YSeO3F [P21/c], holes
functional: HSE06+SOC
thermopower at 900 K for a doping level of 1e+18 cm⁻³: 803 μV K⁻¹
thermopower at 900 K for a doping level of 1e+19 cm⁻³: 604 μV K⁻¹
thermopower at 900 K for a doping level of 1e+20 cm⁻³: 406 μV K⁻¹
thermopower at 900 K for a doping level of 1e+21 cm⁻³: 206 μV K⁻¹

BiYO4 [I41/a], holes
functional: HSE06+SOC
thermopower at 900 K for a doping level of 1e+18 cm⁻³: 901 μV K⁻¹
thermopower at 900 K for a doping level of 1e+19 cm⁻³: 703 μV K⁻¹
thermopower at 900 K for a doping level of 1e+20 cm⁻³: 504 μV K⁻¹
thermopower at 900 K for a doping level of 1e+21 cm⁻³: 306 μV K⁻¹

SrCa3Si2 [Pmc21], electrons
functional: HSE06+SOC
thermopower at 900 K for a doping level of 1e+18 cm⁻³: -458 μV K⁻¹
thermopower at 900 K for a doping level of 1e+19 cm⁻³: -365 μV K⁻¹
thermopower at 900 K for a doping level of 1e+20 cm⁻³: -203 μV K⁻¹
thermopower at 900 K for a doping level of 1e+21 cm⁻³: -105 μV K⁻¹

YGaF6 [Fm-3m], electrons
functional: r2SCAN+SOC
thermopower at 900 K for a doping level of 1e+18 cm⁻³: -573 μV K⁻¹
thermopower at 900 K for a doping level of 1e+19 cm⁻³: -376 μV K⁻¹
thermopower at 900 K for a doping level of 1e+20 cm⁻³: -188 μV K⁻¹

GaAgSiO4 [I-4], electrons
functional: r2SCAN+SOC
thermopower at 900 K for a doping level of 1e+18 cm⁻³: -520 μV K⁻¹
thermopower at 900 K for a doping level of 1e+19 cm⁻³: -324 μV K⁻¹
thermopower at 900 K for a doping level of 1e+20 cm⁻³: -145 μV K⁻¹

Cs3B6H12S4Br [P63mc], holes
functional: r2SCAN+SOC
remark: The holes are so heavy that they may hop rather than move in bands, which the calculation assumes
thermopower at 900 K for a doping level of 1e+18 cm⁻³: 796 μV K⁻¹
thermopower at 900 K for a doping level of 1e+19 cm⁻³: 597 μV K⁻¹
thermopower at 900 K for a doping level of 1e+20 cm⁻³: 399 μV K⁻¹
thermopower at 900 K for a doping level of 1e+21 cm⁻³: 204 μV K⁻¹

tetragonal TiZn2O4, electrons
functional: HSE06+SOC
thermopower at 900 K for a doping level of 1e+18 cm⁻³: -712 μV K⁻¹
thermopower at 900 K for a doping level of 1e+19 cm⁻³: -513 μV K⁻¹
thermopower at 900 K for a doping level of 1e+20 cm⁻³: -317 μV K⁻¹
thermopower at 900 K for a doping level of 1e+21 cm⁻³: -136 μV K⁻¹

BeZnTe2 [I-42d], holes
functional: HSE06+SOC
thermopower at 900 K for a doping level of 1e+18 cm⁻³: 600 μV K⁻¹
thermopower at 900 K for a doping level of 1e+19 cm⁻³: 402 μV K⁻¹
thermopower at 900 K for a doping level of 1e+20 cm⁻³: 215 μV K⁻¹
thermopower at 900 K for a doping level of 1e+21 cm⁻³: 82 μV K⁻¹

Ga2SiTe [I-42d], holes
functional: r2SCAN+SOC
remark: The undoped crystal's own electrons and holes change the coefficient by 10 μV/K or more up to 10¹⁸ per cm³ at 900 K, and the second set's often at heavier doping and lower temperature too. Those values hang on the gap, and on giving electrons and holes the same relaxation time. r2SCAN usually makes a gap too narrow. HSE06 gives these bands a gap of 1.28 eV
thermopower at 900 K for a doping level of 1e+18 cm⁻³: 514 μV K⁻¹
thermopower at 900 K for a doping level of 1e+19 cm⁻³: 409 μV K⁻¹
thermopower at 900 K for a doping level of 1e+20 cm⁻³: 229 μV K⁻¹
thermopower at 900 K for a doping level of 1e+21 cm⁻³: 100 μV K⁻¹

AlZnIrTi [F-43m], electrons
functional: r2SCAN+SOC
remark: The undoped crystal's own electrons and holes change the coefficient by 10 μV/K or more up to 10¹⁹ per cm³ at 600 K and up to 10²⁰ at 900 K, and the second set's often at heavier doping and lower temperature too. Those values, of which some even have their sign reversed, hang on the gap, and on giving electrons and holes the same relaxation time. HSE06 gives these bands a gap of 0.71 eV
thermopower at 900 K for a doping level of 1e+18 cm⁻³: 70 μV K⁻¹
thermopower at 900 K for a doping level of 1e+19 cm⁻³: 40 μV K⁻¹
thermopower at 900 K for a doping level of 1e+20 cm⁻³: -192 μV K⁻¹
thermopower at 900 K for a doping level of 1e+21 cm⁻³: -210 μV K⁻¹

Al8C3N4 [R-3m], holes
functional: HSE06+SOC
thermopower at 900 K for a doping level of 1e+18 cm⁻³: -16 μV K⁻¹
thermopower at 900 K for a doping level of 1e+19 cm⁻³: -16 μV K⁻¹
thermopower at 900 K for a doping level of 1e+20 cm⁻³: -15 μV K⁻¹
thermopower at 900 K for a doping level of 1e+21 cm⁻³: -4 μV K⁻¹

C4H14Li2O12P4 [C2/c], electrons
functional: r2SCAN+SOC
thermopower at 900 K for a doping level of 1e+18 cm⁻³: -596 μV K⁻¹
thermopower at 900 K for a doping level of 1e+19 cm⁻³: -398 μV K⁻¹
thermopower at 900 K for a doping level of 1e+20 cm⁻³: -208 μV K⁻¹
thermopower at 900 K for a doping level of 1e+21 cm⁻³: -52 μV K⁻¹

ZrInCuSeS2 [Cmcm], electrons
functional: r2SCAN+SOC
remark: The undoped crystal's own electrons and holes change the coefficient by 10 μV/K or more up to 10¹⁸ per cm³ at 600 K and up to 10¹⁹ at 900 K, and the second set's often at heavier doping and lower temperature too. Those values hang on the gap, and on giving electrons and holes the same relaxation time. r2SCAN usually makes a gap too narrow. HSE06 gives these bands a gap of 1.06 eV
thermopower at 900 K for a doping level of 1e+18 cm⁻³: -85 μV K⁻¹
thermopower at 900 K for a doping level of 1e+19 cm⁻³: -341 μV K⁻¹
thermopower at 900 K for a doping level of 1e+20 cm⁻³: -333 μV K⁻¹
thermopower at 900 K for a doping level of 1e+21 cm⁻³: -145 μV K⁻¹

BiCdO2Cl [P21/m], electrons
functional: HSE06+SOC
thermopower at 900 K for a doping level of 1e+18 cm⁻³: -674 μV K⁻¹
thermopower at 900 K for a doping level of 1e+19 cm⁻³: -476 μV K⁻¹
thermopower at 900 K for a doping level of 1e+20 cm⁻³: -284 μV K⁻¹
thermopower at 900 K for a doping level of 1e+21 cm⁻³: -124 μV K⁻¹

Ag2HgSiTe3Se [Cm], electrons
functional: r2SCAN+SOC
remark: The undoped crystal's own electrons and holes change the coefficient by 10 μV/K or more up to 10¹⁸ per cm³ at 600 K and up to 10¹⁹ at 900 K, and the second set's often at heavier doping and lower temperature too. Those values hang on the gap, and on giving electrons and holes the same relaxation time. r2SCAN usually makes a gap too narrow. HSE06 gives these bands a gap of 0.83 eV
thermopower at 900 K for a doping level of 1e+18 cm⁻³: -226 μV K⁻¹
thermopower at 900 K for a doping level of 1e+19 cm⁻³: -332 μV K⁻¹
thermopower at 900 K for a doping level of 1e+20 cm⁻³: -194 μV K⁻¹
thermopower at 900 K for a doping level of 1e+21 cm⁻³: -60 μV K⁻¹

Cu2P7 [C2/m], electrons
functional: r2SCAN+SOC
remark: The undoped crystal's own electrons and holes change the coefficient by 10 μV/K or more up to 10¹⁹ per cm³ at 900 K, and the second set's often at heavier doping and lower temperature too. Those values hang on the gap, and on giving electrons and holes the same relaxation time. r2SCAN usually makes a gap too narrow. HSE06 gives these bands a gap of 1.29 eV
thermopower at 900 K for a doping level of 1e+18 cm⁻³: -268 μV K⁻¹
thermopower at 900 K for a doping level of 1e+19 cm⁻³: -472 μV K⁻¹
thermopower at 900 K for a doping level of 1e+20 cm⁻³: -288 μV K⁻¹
thermopower at 900 K for a doping level of 1e+21 cm⁻³: -111 μV K⁻¹

Heusler BiPd2Y, holes
functional: HSE06+SOC
thermopower at 900 K for a doping level of 1e+18 cm⁻³: 12 μV K⁻¹
thermopower at 900 K for a doping level of 1e+19 cm⁻³: 13 μV K⁻¹
thermopower at 900 K for a doping level of 1e+20 cm⁻³: 17 μV K⁻¹
thermopower at 900 K for a doping level of 1e+21 cm⁻³: 43 μV K⁻¹

IrSbTe [P213], holes
functional: r2SCAN+SOC
remark: The undoped crystal's own electrons and holes change the coefficient by 10 μV/K or more up to 10¹⁸ per cm³ at 900 K, and the second set's often at heavier doping and lower temperature too. Those values hang on the gap, and on giving electrons and holes the same relaxation time. r2SCAN usually makes a gap too narrow. HSE06 gives these bands a gap of 1.22 eV
thermopower at 900 K for a doping level of 1e+18 cm⁻³: 464 μV K⁻¹
thermopower at 900 K for a doping level of 1e+19 cm⁻³: 526 μV K⁻¹
thermopower at 900 K for a doping level of 1e+20 cm⁻³: 336 μV K⁻¹
thermopower at 900 K for a doping level of 1e+21 cm⁻³: 149 μV K⁻¹

HfZrSeS5 [Pm], holes
functional: HSE06+SOC
thermopower at 900 K for a doping level of 1e+18 cm⁻³: 707 μV K⁻¹
thermopower at 900 K for a doping level of 1e+19 cm⁻³: 509 μV K⁻¹
thermopower at 900 K for a doping level of 1e+20 cm⁻³: 312 μV K⁻¹
thermopower at 900 K for a doping level of 1e+21 cm⁻³: 127 μV K⁻¹

Be2MgTe3 [Cc], holes
functional: HSE06+SOC
thermopower at 900 K for a doping level of 1e+18 cm⁻³: 625 μV K⁻¹
thermopower at 900 K for a doping level of 1e+19 cm⁻³: 427 μV K⁻¹
thermopower at 900 K for a doping level of 1e+20 cm⁻³: 238 μV K⁻¹
thermopower at 900 K for a doping level of 1e+21 cm⁻³: 89 μV K⁻¹

ScCuTe2 [C2/m], holes
functional: HSE06+SOC
thermopower at 900 K for a doping level of 1e+18 cm⁻³: 141 μV K⁻¹
thermopower at 900 K for a doping level of 1e+19 cm⁻³: 274 μV K⁻¹
thermopower at 900 K for a doping level of 1e+20 cm⁻³: 174 μV K⁻¹

ordered Hg0.5Zn0.5O [R-3m], electrons
functional: r2SCAN+SOC
remark: The undoped crystal's own electrons and holes change the coefficient by 10 μV/K or more up to 10¹⁸ per cm³ at 900 K, and the second set's often at heavier doping and lower temperature too. Those values hang on the gap, and on giving electrons and holes the same relaxation time. r2SCAN usually makes a gap too narrow. HSE06 gives these bands a gap of 2.28 eV
thermopower at 900 K for a doping level of 1e+18 cm⁻³: -512 μV K⁻¹
thermopower at 900 K for a doping level of 1e+19 cm⁻³: -337 μV K⁻¹
thermopower at 900 K for a doping level of 1e+20 cm⁻³: -168 μV K⁻¹

TiYO3F [C2/m], electrons
functional: HSE06+SOC
remark: The electrons are so heavy that they may hop rather than move in bands, which the calculation assumes
thermopower at 900 K for a doping level of 1e+18 cm⁻³: -794 μV K⁻¹
thermopower at 900 K for a doping level of 1e+19 cm⁻³: -595 μV K⁻¹
thermopower at 900 K for a doping level of 1e+20 cm⁻³: -396 μV K⁻¹
thermopower at 900 K for a doping level of 1e+21 cm⁻³: -193 μV K⁻¹

TaZn2LaBa2O8 [P4/mmm], electrons
functional: r2SCAN+SOC
remark: The undoped crystal's own electrons and holes change the coefficient by 10 μV/K or more up to 10¹⁸ per cm³ at 300 K, up to 10¹⁹ at 600 K and up to 10²⁰ at 900 K, and the second set's often at heavier doping and lower temperature too. Those values hang on the gap, and on giving electrons and holes the same relaxation time. r2SCAN usually makes a gap too narrow. HSE06 gives these bands a gap of 1.27 eV
thermopower at 900 K for a doping level of 1e+18 cm⁻³: -47 μV K⁻¹
thermopower at 900 K for a doping level of 1e+19 cm⁻³: -83 μV K⁻¹
thermopower at 900 K for a doping level of 1e+20 cm⁻³: -143 μV K⁻¹